DFT results

gaseous Zr(NH2)3(NMe2), name: triamido(dimethylamido)zirconium by ωB97M-V//ωB97X-D3(BJ) → N 2p character of the vertically ionized orbital 70 %, H 1s character of the vertically ionized orbital 17 %, Zr 4d character of the vertically ionized orbital 8 %, r_rms (ionized orbital, vertical ionization) 1.6 angstrom
the product complex of the gas-phase reaction Hf(N(CH3)2)3Cp + Si(OH)(NH2)3 → Hf(OSi(NH2)3)(N(CH3)2)3 + CpH, singlet; second reactant: a molecular model of a silanol on nitride; surface modeled: silicon nitride by PBE0-D3(BJ)//ωB97X-D3(BJ) (remark: not checked against measurements) → enthalpy minus the summed enthalpies of the isolated reactants, all at 298 K -41.6 kJ mol⁻¹
sapphire (alumina), (Ge_Al + V_Al) complex, charge +1, spin 3/2, about C3 symmetry, nucleus: Al with 6 O at 1.79 to 2.04 Å, 1.94 Å from the atom with the most spin, mean of 3 alike by DFT-HSE06 (remark: a state with opposed spins is lower; the ground state is unsure; the isotropic part lacks core polarization) → ²⁷Al isotropic hyperfine coupling constant -5.54 MHz, axial part b of the aluminum-27 hyperfine interaction (A∥ = A_iso + 2b) 0.47 MHz
nickel monoaluminide in Pm-3m, Pᵢ, most favorable position, P surrounded by 4 Ni and 4 Al atoms by DFT-r2SCAN → P vibrational energy ħω (lowest of three modes, frozen host lattice) 43 meV, second-lowest of the three local vibrational mode energies of P (host atoms fixed) 51 meV, ħω_max of the three P modes (fixed host) 57 meV
F_O in amorphous In-Ga-Zn-O (In:Ga:Zn = 4:2:3), oxygen position formerly bound to one gallium (1.85 Å) and two indium atoms (2.09, 2.14 Å) by HISS (remark: a learned potential made the glass; not checked against measurements; one site in one model) → (-/+) charge transition level below the CBM -0.32 eV
the reaction N2* → 2 N* on Si-terminated HfSi(210) (axes b < c < a) by rev-vdW-DF2 (remark: this method missed its lab check) → activation energy from the adsorbed reactant 0.74 eV, ETS relative to the gas-phase reactant 0.02 eV
monoclinic gallium oxide, Hg_Ga, at the Ga site with 6 O neighbors (average distance 2.00 Å), spin moment 1 μB in the 0 charge state and 0 μB in the -1 charge state by DFT-HSE06 (remark: the host also self-traps holes; from an extrapolated curve; such barriers missed their lab check, and real ones can be far lower) → height of the crossing point above the initial-state minimum in the configuration coordinate diagram, hole capture at q = -1 0.17 eV
clean (0001) facet of Co, tricarbonyl(trimethylenemethane)ruthenium adsorbed on a full inhibitor layer of butanethiol (bound by BuSH → C4H9S* + ½ H2; 6.1 per nm²), 1.47 nm² of surface per supercell by rev-vdW-DF2//r²SCAN+rVV10 (remark: not checked against measurements) → energy change on adsorption of the intact molecule (negative if bound) -0.23 eV
ZnO:Ga (P6_3mc, N_Ga = 8.8×10²⁰ cm⁻³, substitutional on 2.08% of the Zn sublattice), periodically repeated neutral dopants, lattice constants fixed at the undoped r2SCAN values, no SOC by TASK on r²SCAN geometries (remark: not checked against measurements) → height of the Fermi level above the conduction band bottom 0.982 eV
amorphous SiO2 with 4.1 Si-CH3 per nm², surface C atom (bonded to 3 H, and to F of the adsorbate; 1.4 Å below the adsorbate-free surface's top heavy atom) beside reacted XeF2 (split into Xe (with no bond to the surface), CH3F (with CH3 from the slab, with no bond to the surface) and F (on Si)), coverage 0.69 per nm² by r²SCAN on r²SCAN+rVV10 geometries (remark: one small patch, and a learned potential made the glass; other products may be lower) → ground-state QTAIM charge of C 0.51 e, net Bader charge of the core-ionized carbon atom, core-hole charge included -0.46 e
F_O in amorphous In-Ga-Zn-O (In:Ga:Zn = 2:1:3), Fermi level at the conduction band edge, reference states ½F₂ and ½O₂, oxygen site with original nearest neighbors Zn (1.89 Å) and In (2.05, 2.12 Å) by DFT-r2SCAN (remark: a learned potential made the glass; not checked against measurements; one site in one model) → formation energy in charge state +1 -1.85 eV
Ni₂Al₃ in P-3m1, Ni_Al-V_Al pair by PBEsol + transition-state theory with r²SCAN vibrations (remark: the same calculation in r2SCAN missed its lab check on diffusion in compounds; its lowest form is Ni vacancy plus 2 × Ni on Al's site; a lower path may exist) → lg D of the migrating defect in the [001] direction (c axis), D in cm² s⁻¹, 300 °C -16.2
MoF₆ adsorbed on an amorphous Si₃N₄ surface carrying 4.3 NH₂ and 4.3 NH groups per nm², undissociated, 0.86 molecules/nm² by rev-vdW-DF2//r²SCAN+rVV10 (remark: not checked against measurements; the gap nearly closes, so it's sensitive to the cell and method; one small patch, and a learned potential made the glass; the surface is metastable, as it has a lower form; at best metastable, as a reacted form is lower in r2SCAN+rVV10) → electronic adsorption energy ΔE_ads, exothermic negative -0.95 eV
F dopant at the O site of amorphous In-Ga-O with cation ratio In:Ga = 1:5, at an O site with original Ga–O bond lengths of 1.85, 1.87 and 1.95 Å, EF at the CBM, referenced to ½F₂ and ½O₂ by DFT-r2SCAN (remark: a learned potential made the glass; not checked against measurements; one site in one model; may include the glass's own relaxation; the ion has left its site, so it's more like an interstitial near a neutral vacancy) → formation energy in charge state -1 0.55 eV
t-phase ZrO₂ (space group P42/nmc) with 6.25 cation% Ga and 6.25 cation% V, no applied stress, one SQS realization with cell contents Zr₂₈Ga₂V₂O₆₄ by DFT (LDA) (remark: not checked against measurements; the tetragonal cell is distorted, and is tetragonal only on average) → mean electronic dielectric constant 5.57
Hf(HBr)(NH)Br3 adsorbed on Hf/N-terminated HfN(100) by RPBE//rev-vdW-DF2 (remark: the same calculation in rev-vdW-DF2 missed its lab check; the program warned about an electronic state) → ΔE_form (ref. Hf(s), HBr(g), NH₃(g), H₂(g)) -7.45 eV
gas-phase reaction TiCl3(NHtBu) → TiCl3 + NHtBu by a collision-limit estimate on PBE0-D3(BJ) (remark: not checked against measurements) → log10 of an upper bound on the high-pressure rate constant in s⁻¹ at 200 °C -15.1, log10 of an upper bound on the high-pressure rate constant in s⁻¹ at 300 °C -9.0, log10 of an upper bound on the high-pressure rate constant in s⁻¹ at 400 °C -4.8
nickel monosilicide in Pnma, freestanding 1.84 nm thick membrane with (010) surface orientation, made, thickness: 11 atomic layers, adsorbate: F (ordered, top side only), coverage: 3.5 atoms/nm² by RPBE on rescaled r²SCAN geometries → DOS at EF per conductor atom 0.358 states/(eV atom)
gas-phase ligand exchange Pt(CH3)3Cp + SiH2Cl2 → Pt(CH3)2CpCl + SiH2ClCH3 by ωB97X-D3(BJ) → entropy of reaction at 298 K and 1 bar -12.3 J/(mol K), zero-point energy correction to the reaction enthalpy -0.2 kJ mol⁻¹
SiH2(NHtBu)2 adsorbed on bare Ir(111), undissociated, 0.63 molecules/nm² by r²SCAN+rVV10 (remark: at best metastable, as a reacted form is lower in r2SCAN+rVV10) → sum of the net atomic Bader charges over the adsorbate 0.06 e, work function shift upon adsorption -0.41 eV
Mg-doped InP (F-43m, 6.25% of In sites substituted, 1.2×10²¹ cm⁻³), periodic doping, neutral charge state, lattice vectors held at pristine r2SCAN+rVV10 values, SOC off by LAK on r²SCAN geometries (remark: not checked against measurements) → Fermi level position below the VBM in a rigid-band model of the undoped host with the same number of holes 0.258 eV, electronic density of states at EF from the undoped band structure, held rigid with the same number of valence band holes 7.5e+21 per eV per cm³
oxygen-deficient antipolar Pbca Hf₀.₅Zr₀.₅O₂ with cation fractions of 6.25% Ga and 6.25% Sc compensated by vacancies at 3.12% of the oxygen positions, no applied stress, one SQS realization with cell contents Hf₁₄Zr₁₄Ga₂Sc₂O₆₂ by HSE06 on r²SCAN+rVV10 geometries (remark: not checked against measurements; a more distorted form of the stress-free polar phase is lower) → highest occupied state relative to that of the ferroelectric Pca2_1 phase (anion alignment) -0.04 eV, ΔE_CBM vs polar Pca21 phase (anion alignment) -0.13 eV
tetragonal (P42/nmc) HfO2, clamped to the polar phase's (101) plane at -1% biaxial strain, in its own lowest orientation by HSE06 on r²SCAN+rVV10 geometries (remark: the same calculation in r2SCAN+rVV10 missed its lab check) → ΔE vs. polar Pca21 film 79.5 meV per formula unit
TiN in Fm-3m, under a constant hydrostatic pressure of 4 GPa, in tension along [111], other stresses relaxed, stress and strain counted from the hydrostatic state by DFT-r2SCAN → volume strain εV in tension at ε = 15% 8.6 %
otherwise H-covered Si(111), reaction SiCl4(g) → SiCl3* + Cl* (dissociative adsorption) at two neighbouring top atoms (bare Si and bare Si), 1.15 nm² cell by RPBE//r²SCAN+rVV10 (remark: not checked against measurements) → adsorption energy before reaction, E(adsorbed) − E(separated) 0.20 eV, E_rxn (product vs. separated reactants) -1.66 eV
substrate-free ZrO₂ film 8 cation layers thick, cut parallel to the (-101) plane of the monoclinic P21/c crystal, surface loading of 4 H₂O for every 35 Å² of each face by one-shot HSE06 on r²SCAN+rVV10 orbitals and geometries (remark: not checked against measurements; some molecules are loosely bound and turn easily; sensitive to the arrangement of H; the k-mesh can miss a band edge) → EA (bulk band edge, mean of both faces) 1.67 eV
single interstitial B atom in a-Ta₂N, largest-void insertion with ionic relaxation, mean of the per-site values by PBEsol on r²SCAN geometries (remark: not checked against measurements; a learned potential made the glass; the glass settled further at some sites) → solution energy relative to bulk B -0.58 eV
CH₃Cl* on Si-terminated t-WSi₂(112) by RPBE//rev-vdW-DF2 (remark: the same calculation in rev-vdW-DF2 missed its lab check) → adsorbate binding energy (negative = attractive) 0.07 eV, formation energy E_f with respect to gaseous CH₄, HCl and H₂ 1.01 eV
clean (0001) facet of Ru, tricarbonyl(trimethylenemethane)ruthenium adsorbed on a full inhibitor layer of ethanol (bound by EtOH → C2H5O* + ½ H2; 5.7 per nm²), 1.57 nm² of surface per supercell by r²SCAN+rVV10 (remark: not checked against measurements; it binds more strongly between the inhibitors) → energy change on adsorption of the intact molecule (negative if bound) -0.47 eV
aqueous complex formation ([Co(H₂O)₆]^2+ + C₄H₄O₅^2- = [Co(C₄H₄O₅)(H₂O)₃] + 3 H₂O), ligand, in any protonation state: L-malate by LC-ωPBE-D3(BJ)/SMD//B3LYP-D4 with no outer waters (remark: the same calculation in ωB97M-V/SMD missed its lab check; the method's mean absolute error on like measurements is 8.8 log units) → log stability constant (log₁₀ K) at 25 °C 14.8
wurtzite GaN with Mg on 16.7% of the cation sites and Si on 16.7% of the cation sites, (0001) film at 0% biaxial strain, one quasi-random Ga32Mg8Si8N48 cell, single domain by r²SCAN+rVV10 (remark: not checked against measurements) → C11 344 GPa, C12 130 GPa, C13 99 GPa, C33 360 GPa, C44 95 GPa
amorphous Ga-Zn oxide (Ga:Zn = 1:2), O atom (bonded to 3 Ga; to 3 Ga and 1 Zn without the defect; 2.54 Å from the defect) at an O vacancy holding one H (charge -1; as H on metal; the missing O was bonded to 2 Ga and 1 Zn; nearest metals Ga at 1.6 Å, Ga at 1.7 Å, Zn at 2.1 Å, Zn at 2.6 Å and Zn at 3.5 Å) by LAK on r²SCAN geometries (remark: such values missed their lab check; a learned potential made the glass; metals trap two of the electrons, and in HSE06 such forms are almost never as stable as charge +1) → oxygen-17 quadrupolar coupling C_Q 5.05 MHz